According to r2SCAN, Mg3FePt12 [#123] has a closest Fe–Pt contact distance of 2.73 Å, a nearest-neighbour Pt–Pt distance of 2.73 Å and a closest Mg–Pt contact distance of 2.77 Å. At the r2SCAN level, Cu2NiS3 [#9] shows a closest Ni–S contact distance of 2.17 Å and a closest Cu–S contact distance of 2.24 Å. At the r2SCAN level, MgP4O11 (magnesium ultraphosphate) [#14] shows a closest P–O contact distance of 1.46 Å and a closest Mg–O contact distance of 2.04 Å. At the r2SCAN+rVV10 level, C8H24InPSi2 [#2] shows a closest C–H contact distance of 1.09 Å, a closest Si–C contact distance of 1.87 Å, a closest In–C contact distance of 2.18 Å and a closest Si–P contact distance of 2.25 Å.